Simulation summary

NiRhF6 in P312, neutral F vacancy, 24-atom cell / DFT-PBEsol (remark: doubtful: the moment doesn't fit the electron count, so bands are partly filled on this k-mesh) / density of states within about 0.4 eV of the Fermi level: 0.744 states/eV per atom / spin polarisation near the Fermi level: -28.44 % / net spin moment of the cell: 7.294 μB / largest spin moment on one atom: 1.674 μB
Al$_{2}$Sr$_{3}$Si$_{2}$ in Immm, (010) facet, 9.5 Å thick / PET-OMat-S (machine-learned potential) / surface energy: 0.6 J/m²
Co$_{3}$IrRu in Imm2, (010) facet, 5.3 Å thick / hybrid DFT (HSE06) (remark: doubtful) / work function: 4.5 eV
NaBiF6 in R-3, Ba substituting for Na, 1 in 4 / r2SCAN+D3(BJ) (remark: doubtful) / net spin moment of the cell: 0.924 μB
Ni$_{9}$Fe$_{2}$As in P4/mmm, Sn dopant on an As site, site fraction 1/4 / BEEF-vdW / density of states within about 0.4 eV of the Fermi level: 0.856 states/eV per atom / spin polarisation near the Fermi level: -49.05 % / net spin moment of the cell: 40.39 μB / largest spin moment on one atom: 2.900 μB
Ga$_{3}$CdPd$_{8}$ in P1 / hybrid DFT (HSE06) / energy of formation: -0.7 eV per atom
A15 PtMo$_{3}$ in Pm$\bar{3}$n, Pb dopant on a Pt site, site fraction 1/8 / DFT (r2SCAN) / lattice constant a: 5.007 Å / mean distance from the doped site to its 12 nearest neighbours: 2.859 Å / change in volume per atom: 1.335 %
Sr2CoPtO6, (100) film, about 8 Å thick, with S for the outermost O / DFT (r2SCAN) / work function: 6.1 eV